First-principles data

Task: estimate the harmonic transition-state theory on optB88-vdW//rev-vdW-DF2 result for the reaction Ru(chd)(CO)3* → Ru(chd)(CO)2* + CO* on Ru(0001) precovered with 7.5 O per nm² (1.59 nm² cell, chd: 1,3-cyclohexadiene) (remark: the same calculation in rev-vdW-DF2 missed its lab check on clean surfaces' barriers; may be too fast, as any rise to the separated fragments isn't counted).
Answer: log10 k_fwd (s⁻¹) at 200 °C 8.7, log10 k_fwd (s⁻¹) at 300 °C 9.5, log10 k_fwd (s⁻¹) at 400 °C 10.0 and log10 of the reactive sticking coefficient at 300 °C, neglecting site blocking by the layer 0.0

Task: estimate the HSE06 on r²SCAN geometries result for an H atom (neighbours Ga at 1.61 Å (which has 3 O), Zn at 1.88 Å (3 O); nearest O at 2.70 and 2.78 Å) at an O vacancy holding one H (charge -1; as H on metal; the missing O was bonded to 1 Ga and 2 Zn; nearest metals Ga at 1.8 Å, Zn at 2.0 Å, Zn at 2.7 Å, Ga at 3.0 Å and Ga at 3.3 Å) in amorphous InGaZnO4 (cooled at 3 K/ps) (remark: such values missed their lab check, which had only other elements; a learned potential made the glass; metals trap two of the electrons, and in HSE06 such forms are almost never as stable as charge +1; includes a lasting rearrangement of the glass).
Answer: ²H C_Q 0.059 MHz and electric field gradient asymmetry parameter 0.43

Q: What does r2SCAN give for Zn at the Σ11 (113)[1-10] symmetric tilt grain boundary of fcc Rh (areal solute density 1/0.84 nm⁻²) (remark: not checked against measurements)?
A: The solute energy at the fracture surface, left in place after cleavage, relative to substitutional solution in bulk Rh (negative = segregates) is -0.67 eV.

Q: What does r²SCAN+rVV10 give for the reaction Hf(NH3)* + NH3(g) → Hf(NH3)2* at a top Hf atom (originally bonded to 4 O and 3 Cl) on chlorinated monoclinic HfO2(-111), with 9.2 Cl per nm² (1.31 nm² cell) (remark: not checked against measurements; includes the strain of a crowded layer; may include a rearrangement of the surface)?
A: The ligand-uptake reaction energy is -0.91 eV.

Q: What does r²SCAN+rVV10 give for HfCl4 on hydroxylated monoclinic ZrO2(-111) with 4.5 bridging OH per nm² (coverage 0.75 × 10¹⁴ cm⁻², molecular state) (remark: a bond of the surface opens)?
A: The surface preparation energy (distortion to the adsorption geometry) is 1.72 eV, the adsorbate strain energy (distortion/interaction analysis) is 1.96 eV, the adsorbate-surface interaction energy relative to the deformed fragments is -7.14 eV, the Ec^nl contribution to E_ads is -0.59 eV, the ΔZPE of adsorption is 0.03 eV and the highest harmonic vibrational frequency of the adsorbate is 352 cm⁻¹.

Task: estimate the CCSD(T)//ωB97X-D3(BJ) result for gaseous SiHMeCl (name: chlorohydrido(methyl)silicon).
Answer: adiabatic electron affinity 1.66 eV

Q: What does ωB97M-V//ωB97X-D3(BJ) give for the appearance of H⁺ from gaseous SnH3(NCO) under electron impact (co-products: SnH2(NCO) + 2 e⁻) (remark: not checked against measurements)?
A: The Eth (thermochemical, 0 K) is 16.60 eV.

Q: What does PBE0-D3(BJ)/SMD//B3LYP-D4 give for H2SO4 attack on a Si(OH)2F-OSiH3 cluster representing SiO2 with Si–O bond rupture in aqueous medium (microsolvated by 3 additional H2O, c(preassociated etchant) = 1 mol/L, associative path) (remark: this method missed its lab check)?
A: The Gibbs free energy of the reactant complex relative to the separated reactants at 25 °C is 18.2 kJ mol⁻¹, the free energy of the Si–O bond-forming transition state TS1 relative to the isolated reactants at 25 °C is 47.7 kJ mol⁻¹, the G_rel of the 1st intermediate (adduct, T = 25 °C, referenced to separated reactants) is 43.4 kJ mol⁻¹, the Gibbs free energy of the second transition state (H transfer) relative to the separated reactants at 25 °C is 68.0 kJ mol⁻¹, the G(INT2, adduct) − G(separated reactants) at 25 °C is 68.7 kJ mol⁻¹ and the G_rel of the 3rd TS (Si-O bond-breaking step, T = 25 °C, zero at isolated reactants) is 71.0 kJ mol⁻¹.

Task: estimate the PBE0-D3(BJ)//ωB97X-D3(BJ) result for the gas-phase dissociative ionization e⁻ + CF3CH=CHF → CF3CCHF⁺ (rearranged) + H + 2 e⁻ (parent molecule: (E)-1,3,3,3-tetrafluoropropene).
Answer: Eth (thermochemical, 0 K) 12.48 eV

Task: estimate the B2GP-PLYP-D3(BJ)//ωB97X-D3(BJ) result for the reaction BFI(g) → BI(g) + F(g) (remark: not checked against measurements).
Answer: bond dissociation energy at 0 K 5.73 eV

Task: estimate the HSE06 (partly with r²SCAN force constants) + T-matrix and Boltzmann transport result for a Zn_Si center in beta-carborundum (N_defect = 1e20 cm^-3, charge state -2, free-carrier scattering omitted) (remark: the same calculation in r2SCAN missed its lab check on dopants that give free carriers; the defect's scattering is probably a little low; may not be converged in the phonon mesh).
Answer: κL (300 K, defect IFC perturbation only) 353 W m-1 K-1

Q: What does r²SCAN + spin-orbit coupling give for molybdenum platinum silicide (MoPt2Si3) (No. 26) (r2SCAN-relaxed structure, a < c < b)?
A: The Sharvin conductance per unit area through the (001) plane is 0.334 ×10¹⁵ S/m², the Sharvin conductance per unit area through the (100) plane is 0.314 ×10¹⁵ S/m², the Sharvin conductance per unit area through the (010) plane is 0.183 ×10¹⁵ S/m², the Sharvin conductance per unit area through the (110) plane is 0.301 ×10¹⁵ S/m², the Sharvin conductance per unit area through the (101) plane is 0.344 ×10¹⁵ S/m² and the Sharvin conductance per unit area through the (011) plane is 0.295 ×10¹⁵ S/m².

Q: What does PBE0-D3(BJ) give for gaseous Ca(tfac)2 (tfac: trifluoroacetylacetonato)?
A: The coordination bond length Ca-O, central atom to ligand is 2.226 angstrom, the q_IAO of the central Ca is 1.81 e and the Bader charge of the central Ca atom is 1.68 e.

Q: What does r²SCAN+rVV10 give for a surface Mo atom (bonded to 2 O and 10 Mo, and to Cl of the adsorbate; 1.1 Å below the adsorbate-free surface's top heavy atom; one of 2 alike) beside intact adsorbed TaCl5 on Mo(110), with half a layer of O in threefold hollows (2×1) (coverage 0.89 per nm²) (remark: at best metastable, as a reacted form is lower)?
A: The shortest Mo–O bond is 2.04 angstrom, the longest Mo–O bond length is 2.25 angstrom, the minimum Mo–Mo bond length is 2.63 angstrom, the longest Mo-Mo bond distance is 3.17 angstrom and the Mo–Cl(ads) bond length is 2.60 angstrom.

Q: What does LDA + Landauer transport give for substitutional Mn on the Ru site at the Σ5(310)[001] symmetric tilt grain boundary of CsCl-type RuAl (1.18 at/nm² of solute) (remark: the same calculation in r2SCAN missed its lab check on pure metals' clean boundaries; what a magnetic solute adds depends strongly on the functional; may not be converged)?
A: The spin-up areal resistance is 4.18 fΩ m² and the spin-down channel area-specific resistance is 4.15 fΩ m².

Task: estimate the HSE06 on r²SCAN geometries result for the coherent (111) twin boundary in indium(III) arsenide (No. 216) (rotation twin, +2% biaxial in-plane strain (tension positive)) (remark: the cell has little or no gap).
Answer: electron potential-energy step across the fault, towards the cation face 0.022 eV